* Hg2MgS3 (space group Imm2, orthorhombic): r2SCAN+rVV10 volume per atom 24.5 Å³/atom